Computed values

According to PBEsol + non-self-consistent spin-orbit coupling on rescaled r²SCAN geometries, rhodium [Fm-3m, No. 225] (remark: not checked against measurements) has a bulk ballistic conductance per area at 300 K (along [001]) of 2.35 ×10¹⁵ S/m².

According to PBEsol + non-self-consistent spin-orbit coupling on rescaled r²SCAN geometries, molybdenum [Im-3m, No. 229] (remark: not checked against measurements) has a bulk ballistic conductance per area at 300 K (along [110]) of 1.22 ×10¹⁵ S/m².

According to RPBE on rescaled PBEsol geometries, cobalt aluminide [Pm-3m, No. 221] (remark: not checked against measurements) has a bulk ballistic conductance per area at 300 K (along [010]) of 0.467 ×10¹⁵ S/m².

At the RPBE on rescaled r²SCAN geometries level, molybdenum phosphide [P-6m2, No. 187] (remark: not checked against measurements) shows a bulk ballistic conductance per area at 300 K (along [0001]) of 0.737 ×10¹⁵ S/m².

According to RPBE on rescaled r²SCAN geometries, scandium trialuminide [Pm-3m, No. 221] (remark: not checked against measurements) has a bulk ballistic conductance per area at 300 K (along [010]) of 0.574 ×10¹⁵ S/m².

According to r2SCAN, tungsten disilicide [I4/mmm, No. 139] (remark: not checked against measurements) has a bulk ballistic conductance per area at 300 K (along [1-1-1]) of 0.152 ×10¹⁵ S/m².

According to r2SCAN, gold [Fm-3m, No. 225] (remark: not checked against measurements) has a bulk ballistic conductance per area at 300 K (along [111]) of 0.844 ×10¹⁵ S/m².

At the PBEsol on rescaled r²SCAN geometries level, aluminum [Fm-3m, No. 225] (remark: not checked against measurements) shows a bulk ballistic conductance per area at 300 K (along [001]) of 1.55 ×10¹⁵ S/m².

According to PBEsol + non-self-consistent spin-orbit coupling on rescaled r²SCAN geometries, iridium [Fm-3m, No. 225] (remark: not checked against measurements) has a bulk ballistic conductance per area at 300 K (along [1-21]) of 1.92 ×10¹⁵ S/m².

According to RPBE on rescaled r²SCAN geometries, vanadium disilicide [P6_222, No. 180] (remark: not checked against measurements) has a bulk ballistic conductance per area at 300 K (along [1-210]) of 0.417 ×10¹⁵ S/m².

At the PBEsol + non-self-consistent spin-orbit coupling on rescaled r²SCAN geometries level, tantalum phosphide [I4_1md, No. 109] (remark: not checked against measurements) shows a bulk ballistic conductance per area at 300 K (along [001]) of 0.0190 ×10¹⁵ S/m².

At the RPBE on rescaled r²SCAN geometries level, Al3Ti [I4/mmm] (D022 structure) (remark: not checked against measurements) shows a bulk ballistic conductance per area at 300 K (along [010]) of 0.537 ×10¹⁵ S/m².